Simulation summary

| compound | space group | system | lab value | theory | remark | result |
|---|---|---|---|---|---|---|
| Zr2CaBaO6 | P4/mmm, No. 123 | - | - | PBEsol | - | cell volume per atom 14 Å^3/atom |
| CuZnO2 | R3m | - | - | PBEsol | - | mass per unit volume 5.830 g/cm³; mean nearest-neighbour distance 1.946 Å; unit cell dimension a 3.196 Å; unit-cell parameter c 31.10 Å; average of the 4 shortest interatomic distances from the Cu site 1.943 Å |
| Sn6Cu2Au3Co | P-3m1, No. 164 | - | - | PW91 | - | N(E) within ~0.4 eV of EF 0.443 states/eV per atom |
| NaBr | Pm-3m | - | NaBr (cubic, Fm-3m): density = 3.202 g/cm³ (single crystal, 300 K) | PBE | - | unit cell dimension a 3.733 Å; mass per unit volume 3.285 g/cm³; mean nearest-neighbour distance 3.233 Å; shortest Na–X distance (X any atom) 3.233 Å |
| SnPbS2 | R-3m, No. 166 | - | - | PBE | - | cell volume per atom 26 Å^3/atom |
| Ga2Al3PSb4 | R3m | - | - | r²SCAN | - | unit cell dimension a 4.259 Å; unit-cell parameter c 52.20 Å; mass per unit volume 4.486 g/cm³; mean nearest-neighbour distance 2.571 Å; shortest center-to-vertex distance in the Ga coordination polyhedron 2.624 Å; distance from gallium to the furthest atom in its first coordination sphere 2.648 Å |
| Fe2SrAs2 | I4/mmm, No. 139 | - | - | WC | doubtful | N(E) within ~0.2 eV of EF 0.626 states/eV per atom |
| Zn5Se2Te3 | I-4m2, No. 119 | +3% strain applied along the [001] axis | - | HSE06 | - | calculated E_gap 1.7 eV |
| Al2LuLaO6 | I-42m, No. 121 | +2% strain applied along the [110] axis | - | PBE | - | ΔE vs. the undeformed cell 2.887 meV/atom; axial stress under uniaxial loading (tensile positive) 4.251 GPa |
| Sn4In2CuAu | P-3m1, No. 164 | - | - | PET-OMat-S (machine-learned potential) | without LO-TO splitting | maximum zone-center phonon frequency (no LO-TO splitting) 150 cm⁻¹ |
| Sn2TiSe6 | P-3m1, No. 164 | - | - | optB88-vdW | - | formation energy -0.6 eV atom⁻¹ |
| CuPt-ordered In2AsSb | R3m | - | - | PBEsol | - | formation energy -0.1 eV atom⁻¹ |
| VNb2CN2 | I4mm, No. 107 | - | - | LDA (VWN) | - | total magnetic moment per atom 0.0 Bohr magnetons per atom |
| Mg2SSe | P3m1, No. 156 | - | - | PBEsol | - | C33 73.37 GPa; C44 15.29 GPa; ν (Hill average) 0.361; polycrystalline longitudinal elastic wave velocity vl 5.205 km/s; polycrystalline transverse sound velocity 2.426 km/s; elastic Debye temperature θD 281.0 K |
| Pb2HfTiO6 | P4mm | -2% biaxial strain in the (001) plane | - | SCAN | - | cell volume per atom 13 Å^3/atom |
| Cd2SbBr | R-3m, No. 166 | - | - | PET-OMat-S (machine-learned potential) | - | cell volume per atom 29 Å^3/atom |
| Ti2SrBaO6 | R3m, No. 160 | +1% biaxial strain parallel to (0001) | - | PET-OMat-S+D3(BJ) (machine-learned potential) | - | ΔE vs. the undeformed cell 2.531 meV/atom; half-trace of the in-plane stress tensor (compression negative) 3.121 GPa |
| FeSi-type RuSi | P213 | - | - | PBEsol | without LO-TO splitting | maximum zone-center phonon frequency (no LO-TO splitting) 449 cm⁻¹ |
| TiSiO4 | I-4 | - | - | PBEsol | doubtful | electron effective mass m* 3.62 mₑ |
| NbScN2I2 | P-6m2, No. 187 | -0.5% strain applied along the [0001] axis | - | PBE+D3(BJ) | - | unit cell dimension a 3.548 Å; unit-cell parameter c 10.63 Å; mass per unit volume 6.014 g/cm³; mean nearest-neighbour distance 2.277 Å; shortest center-to-vertex distance in the I coordination polyhedron 2.848 Å; distance from iodine to the furthest atom in its first coordination sphere 2.848 Å |
| hexagonal CdS | - | - | shear modulus = 15 GPa (hexagonal, 293 K, polycrystal average from single-crystal data), Young's modulus = 45 GPa, C11 = 81.6 GPa (hexagonal, single crystal), C12 = 52.08 GPa (hexagonal, single crystal, 298 K), C13 = 48 GPa (wurtzite, single crystal, isothermal, static bending and torsion) | PBEsol | - | modulus of rigidity (Hill average) 17.18 GPa; isotropic Young's modulus in the Voigt–Reuss–Hill (VRH) scheme 47.12 GPa; C11 85.49 GPa; C12 52.58 GPa; C13 44.85 GPa |
| KO4Cl | F-43m | - | KO4Cl (Pnma): band gap = 6.0 eV (approximate value) | HSE06@PBE | - | calculated smallest direct gap 7.006 eV |
| PdPtTe2Se2 | Pm, No. 6 | - | - | LDA | - | N(E) within ~0.2 eV of EF 0.420 states/eV per atom |
| YLaO3 | P-3m1, No. 164 | +3% biaxial strain parallel to (0001) | - | rVV10 | - | electron effective mass m* 1.02 mₑ |